Calculated properties

[r²SCAN] CaIn2N2 (R-3m): a-axis lattice thermal conductivity at room temperature (r2SCAN, phonon BTE) = 18.22 W m⁻¹ K⁻¹, component of the lattice thermal conductivity tensor along b at room temperature (DFT-r2SCAN, BTE) = 18.22 W m⁻¹ K⁻¹, r2SCAN BTE lattice thermal conductivity along c at room temperature = 14.37 W m⁻¹ K⁻¹, κ-weighted median phonon MFP (r2SCAN, BTE, 300 K) = 62.4 nm, mean κ_lat at room temperature with no phonon–isotope scattering (r2SCAN phonon BTE) = 17.05 W m⁻¹ K⁻¹, four-phonon contribution to the total scattering rate of heat-carrying phonons at room temperature (BTE, r2SCAN) = 3.9 %
[r2SCAN+rVV10] orthorhombic SrCaMgAs₂ (No. 36): a-axis lattice thermal conductivity at room temperature (r2SCAN, phonon BTE) = 3.63 W m⁻¹ K⁻¹, component of the lattice thermal conductivity tensor along b at room temperature (DFT-r2SCAN, BTE) = 2.26 W m⁻¹ K⁻¹, r2SCAN BTE lattice thermal conductivity along c at room temperature = 2.63 W m⁻¹ K⁻¹, κ-weighted median phonon MFP (r2SCAN, BTE, 300 K) = 24.7 nm, mean κ_lat at room temperature with no phonon–isotope scattering (r2SCAN phonon BTE) = 2.87 W m⁻¹ K⁻¹, four-phonon contribution to the total scattering rate of heat-carrying phonons at room temperature (BTE, r2SCAN) = 8.2 %